First-principles data

Calculations on PtPdSi4 (space group R-3m) with DFT-r2SCAN yield an enthalpy of formation of -0.28 eV/atom.
With DFT-PBEsol, we obtain for ZrNbSiGe (space group #47) (+1% biaxial strain in the (100) plane) a density of states N(E) averaged over approximately E_F ± 0.2 eV of 0.568 states/eV per atom, a mean Fermi speed of 5.337 10⁵ m/s, an E(ε) − E(0) of 1.755 meV atom⁻¹ and an average of the two in-plane principal stresses (tension taken as positive) of 1.764 GPa.
With r2SCAN+D3(BJ), we obtain for C10H8Br2Cl2P2Pt (space group #2) an enthalpy of formation of -0.13 eV/atom.
With DFT-PBEsol, we obtain for Pb4ZnS2Se3 (space group #166) (remark: doubtful: the cell is unstable against strain in DFT) a bulk modulus K of 60 GPa.